Simulation summary

U₂Li₃NaS₆ (C2/m, #12)
functional: r2SCAN
E$_f$: -1.7 eV per atom

cubic VCrFeGa (F-43m, cubic)
functional: r2SCAN
E$_f$: -0.1 eV per atom

tetragonal KAg$_2$SbS$_4$ (I-42m, tetragonal)
functional: revTPSS
E$_f$: -0.3 eV per atom